Simulation summary

When Bi₄RhScBa₃ [C2/m, no. 12] is calculated with r2SCAN, the V/N is 34 Å³ per atom.